LaPt2In (P63/mmc) by DFT-r2SCAN → mean Bader charge (La) 1.63 e, mean Bader charge (Pt) -1.11 e, mean Bader charge (In) 0.60 e
Cr2Pu5S12 (C2/m) by DFT-r2SCAN → mean Bader charge (Cr) 1.42 e, mean Bader charge (Pu) 1.95 e, mean Bader charge (S) -1.05 e
Zr6Mn7 (C2/m) by DFT-r2SCAN → mean Bader charge (Zr) 0.76 e, mean Bader charge (Mn) -0.65 e
Y2PtB10 (Pbam) by DFT-r2SCAN → mean Bader charge (Y) 1.91 e, mean Bader charge (Pt) -0.80 e, mean Bader charge (B) -0.30 e
TlPuBr5 (C2/c) by r2SCAN+U → mean Bader charge (Tl) 0.76 e, mean Bader charge (Pu) 2.09 e, mean Bader charge (Br) -0.57 e
NaCaCuF6 (P-31c) by DFT-r2SCAN → mean Bader charge (Na) 0.92 e, mean Bader charge (Ca) 1.69 e, mean Bader charge (Cu) 1.75 e, mean Bader charge (F) -0.73 e
InAl4Sb5 (Imm2) by r2SCAN+rVV10 → mean Bader charge (In) 0.52 e, mean Bader charge (Al) 1.80 e, mean Bader charge (Sb) -1.54 e
EuPd3S4 (Pm-3n) by DFT-r2SCAN → mean Bader charge (Eu) 1.67 e, mean Bader charge (Pd) 0.34 e, mean Bader charge (S) -0.67 e
Ba4EuPt3O12 (C2/m) by DFT-r2SCAN → mean Bader charge (Ba) 1.62 e, mean Bader charge (Eu) 2.04 e, mean Bader charge (Pt) 1.57 e, mean Bader charge (O) -1.10 e
I (Immm) by r2SCAN+rVV10 → mean Bader charge (I) 0.00 e
SrCaCr(PO4)2 (P-1) by r2SCAN+U → mean Bader charge (Sr) 1.71 e, mean Bader charge (Ca) 1.64 e, mean Bader charge (Cr) 1.47 e, mean Bader charge (P) 3.86 e, mean Bader charge (O) -1.57 e
α-ThSi2-type LaGe2 by DFT-r2SCAN → mean Bader charge (La) 1.49 e, mean Bader charge (Ge) -0.74 e